{"formula": "Hf–N(CH₃)₂ bond cleavage, Hf(N(CH₃)₂)* → Hf* + N(CH₃)₂*, on Hf/N-terminated HfN (100)", "xc": "rev-vdW-DF2", "remark": "this method missed its lab check; the program warned about an electronic state", "reaction barrier measured from the adsorbed reactant [eV]": 1.23}
{"formula": "reaction Mo(N(CH3)2)4* → Mo(N(CH3)2)3* + N(CH3)2* on Mo(110) precovered with 1.7 N(CH3)2 per nm²", "case": "surface cell area 1.75 nm²", "xc": "optB88-vdW//rev-vdW-DF2", "remark": "the same calculation in rev-vdW-DF2 missed its lab check on clean surfaces' barriers", "reaction barrier measured from the adsorbed reactant [eV]": 0.06, "saddle-point energy with respect to the gaseous reactant [eV]": -3.63, "TS energy shift, covered minus clean surface, gas-referenced [eV]": 0.31}
{"formula": "reaction Si3H8* → SiH3SiH2* + SiH3* on Si-terminated C54-TiSi2(111) precovered with 10.3 Cl per nm²", "case": "surface cell area 1.36 nm²", "xc": "rev-vdW-DF2", "remark": "this method missed its lab check on clean surfaces' barriers; the surface itself rearranges; the layer rearranges into a lower form than its reference; an adsorbed state may be short-lived; it may split as it lands; the layer has a lower arrangement that the search missed; the saddle has no imaginary mode on a rigid slab; counts from the reactant's rearranged layer; the top may be too high, as its layer is in a higher form than the reactant's; may include a further rebuilding of the surface", "reaction barrier measured from the adsorbed reactant [eV]": 2.23}
{"formula": "reaction Ru(acac)3* → Ru(acac)2* + acac* on Al-terminated RuAl(100) precovered with 1.2 acac per nm²", "case": "1.61 nm² cell, acac: acetylacetonate", "xc": "r2SCAN+rVV10//rev-vdW-DF2", "remark": "the same calculation in rev-vdW-DF2 missed its lab check on clean surfaces' barriers; the path may rise further; only an estimate, as no saddle converged", "reaction barrier measured from the adsorbed reactant [eV]": 0.03}
{"formula": "reaction Mo(cyclo[CCHCHCHCH])(Cp)* → Mo(Cp)* + cyclo[CCHCHCHCH]* on Si-terminated tetragonal MoSi2(112)", "xc": "rev-vdW-DF2", "remark": "this method missed its lab check", "reaction barrier measured from the adsorbed reactant [eV]": 0.54}
{"formula": "Br atom transfer from adsorbed NbBr₂ to the Si-terminated NbSi₂(10-12) surface, leaving NbBr*", "xc": "RPBE//rev-vdW-DF2", "remark": "the surface itself rearranges; the top lies below the separated reactants or products", "reaction barrier measured from the adsorbed reactant [eV]": -0.09}
{"formula": "Al(CH₃CH(CH₂)CH₃)3F* → Al(CH₃CH(CH₂)CH₃)3* + F* on the Al/Ir-terminated IrAl(110) surface", "xc": "rev-vdW-DF2", "remark": "this method missed its lab check; a bond is so stretched that an adsorbate may be little more than its pieces; the barrier may be far too high, as the path may not begin at the reactant's lowest pose", "reaction barrier measured from the adsorbed reactant [eV]": 1.20}
{"formula": "the reaction Si(CH3)(OH)* → SiCH3* + OH* on Ru(0001)", "xc": "RPBE//rev-vdW-DF2", "reaction barrier measured from the adsorbed reactant [eV]": 0.78}
{"formula": "CH₂CNC* → CH₂C* + CN* on Co(0001)", "xc": "RPBE//rev-vdW-DF2", "reaction barrier measured from the adsorbed reactant [eV]": 0.27}
{"formula": "the reaction AlH2(N(CH3)2)* → AlH(N(CH3)2)* + H* on Al-terminated Al3Ta(110)", "xc": "RPBE//rev-vdW-DF2", "remark": "the top lies below the separated reactants or products", "reaction barrier measured from the adsorbed reactant [eV]": 0.46, "saddle-point energy with respect to the gaseous reactant [eV]": -1.11}
{"formula": "decomposition of the PF adsorbate to F and P adatoms on mixed Al/Rh-terminated RhAl(110)", "xc": "optB88-vdW//rev-vdW-DF2", "remark": "the same calculation in rev-vdW-DF2 missed its lab check; the path may rise further; only an estimate, as no saddle converged", "reaction barrier measured from the adsorbed reactant [eV]": 0.26}
{"formula": "elementary step CH₃CH₂CH₂C* + * → CH₃CH₂CHC* + H* on tetragonal WSi₂(112) with Si termination", "xc": "r2SCAN+rVV10//rev-vdW-DF2", "remark": "the same calculation in rev-vdW-DF2 missed its lab check", "reaction barrier measured from the adsorbed reactant [eV]": 1.17}
{"formula": "the reaction SiHF3* → SiF3* + H* on Ir(111)", "xc": "optB88-vdW//rev-vdW-DF2", "remark": "the same calculation in rev-vdW-DF2 missed its lab check; the path may rise further; it probably has a faster way to split; only an estimate, as no saddle converged", "reaction barrier measured from the adsorbed reactant [eV]": 0.00, "saddle-point energy with respect to the gaseous reactant [eV]": -0.29}
{"formula": "the reaction Al(N(CH3)2)2(acac)* → Al(N(CH3)2)2* + acac* on Al/Co-terminated CoAl(110)", "case": "acac: acetylacetonate", "xc": "r2SCAN+rVV10//rev-vdW-DF2", "remark": "the same calculation in rev-vdW-DF2 missed its lab check; the slab's lower magnetic state isn't used", "reaction barrier measured from the adsorbed reactant [eV]": 0.78, "saddle-point energy with respect to the gaseous reactant [eV]": -2.21}
{"formula": "the reaction Co(iPr-dad)* → Co(CH3CH(CH3)NCHCNCH(CH3)CH3)* + H* on Si-terminated CoSi2(111)", "case": "iPr-dad: 1,4-diisopropyl-1,4-diazabutadiene", "xc": "RPBE//rev-vdW-DF2", "remark": "the barrier may be too low, as DFT didn't follow the whole path", "reaction barrier measured from the adsorbed reactant [eV]": 0.99}
{"formula": "the reaction cyclo[C(CH3)(SiI2)CHCHCHCH]* → (MeCp)* + SiI2* on Si-terminated PtSi(011) (axes b < a < c)", "xc": "optB88-vdW//rev-vdW-DF2", "remark": "the same calculation in rev-vdW-DF2 missed its lab check", "reaction barrier measured from the adsorbed reactant [eV]": 1.35}